Calculated properties

Compound & Symmetry & System & Theory & Remark & Result \\
\hline
trigonal Y3AsTe2 & P-3m1, no. 164 & +1.5% equibiaxial strain in (0001) & HISS+SOC & - & average volume per atom 27.8 A^3/atom \\
LiHgBiF6 & P3 & - & hybrid DFT (HSE06) & doubtful: it includes the strain energy of another functional's geometry & formation enthalpy -2.25 eV/atom \\
Rb2KInBr4 & P2/m & - & MACE-MPA-0 (machine-learned potential) & - & average volume per atom 40.5 A^3/atom \\
trigonal Ti3STe5 & P3m1, no. 156 & - & BEEF-vdW & - & formation enthalpy -0.79 eV/atom \\
alpha-elemental tin & - & - & DFT (r2SCAN) & - & average DOS within approximately ±0.2 eV of the Fermi level 0.032 states/eV per atom \\
CaMg3Bi2N6 & P1 & - & DFT (LDA) & - & electron band mass 0.17 m₀ \\
cristobalite-type boron orthophosphate & - & at 4 GPa & hybrid DFT (HSE06) & - & computed energy band gap 9.73 eV \\
orthorhombic Sc4NSe3 & Cmmm, no. 65 & - & WC & - & average DOS within approximately ±0.2 eV of the Fermi level 0.401 states/eV per atom \\
tetragonal Cs2SrMnI2Br4 & I4/mmm, no. 139 & - & DFT-PBEsol & - & average volume per atom 37.7 A^3/atom \\
tetragonal intermetallic Hf4PtZn & P4/mmm, no. 123 & - & LAK & - & average DOS within approximately ±0.2 eV of the Fermi level 0.550 states/eV per atom \\
T-yttrium orthoniobate & - & - & SCAN & doubtful: it includes the strain energy of another functional's geometry & formation enthalpy -3.43 eV/atom \\
orthorhombic intermetallic WTi3 & Cmmm, no. 65 & - & DFT (LDA) & - & average DOS within approximately ±0.2 eV of the Fermi level 1.802 states/eV per atom; average electron speed at the Fermi level 2.433 10⁵ m/s \\